DFT results

Zr3SnO8 (P-1)
functional: r2SCAN
bulk modulus: 197 GPa

LaNiO2(O2) (P-1)
functional: r2SCAN+U
bulk modulus: 111 GPa

NiTi2O2(PO4)2 (P21/c)
functional: r2SCAN+U
bulk modulus: 114 GPa

Fe3Pt13 (Amm2)
functional: r2SCAN
bulk modulus: 245 GPa

ZnScGaO4 (R3m)
functional: r2SCAN+rVV10
bulk modulus: 189 GPa

KAgZrTe3 (Cmcm)
functional: r2SCAN+rVV10
bulk modulus: 30 GPa

Tl2PdSe2 (Pbam)
functional: r2SCAN
bulk modulus: 39 GPa

Hf2Zn3 (I4/mmm)
functional: r2SCAN
bulk modulus: 112 GPa

Sb2O(SO4)(TeO3) (P-1)
functional: r2SCAN
bulk modulus: 39 GPa

TlScS2 (P63/mmc)
functional: r2SCAN
bulk modulus: 56 GPa

OsAsP (P2/m)
functional: r2SCAN+rVV10
bulk modulus: 204 GPa

Ca2PbSnTe4 (R-3m)
functional: r2SCAN+rVV10
bulk modulus: 43 GPa

Ni4SiB (Pnma)
functional: r2SCAN
bulk modulus: 236 GPa

NaTlO2 (R-3m)
functional: r2SCAN
bulk modulus: 89 GPa

CaSc2Pt3 (P4/mmm)
functional: r2SCAN
bulk modulus: 111 GPa

CaPd3O4 (Pm-3n)
functional: r2SCAN
bulk modulus: 184 GPa

CaPtF6 (R-3)
functional: r2SCAN
bulk modulus: 19 GPa

RuGe2 (C2/m)
functional: r2SCAN
bulk modulus: 158 GPa

Hf5Si3 (P63/mcm)
functional: r2SCAN
bulk modulus: 147 GPa

MgBe2P2 (P-3m1)
functional: r2SCAN+rVV10
bulk modulus: 95 GPa

Ca3ZnS4 (P-43m)
functional: r2SCAN
bulk modulus: 48 GPa

KNiAlF6 (Imma)
functional: r2SCAN+U
bulk modulus: 59 GPa

La3Cu2In3 (C2/m)
functional: r2SCAN
bulk modulus: 54 GPa

CaLaFeWO6 (P1)
functional: r2SCAN+U
bulk modulus: 152 GPa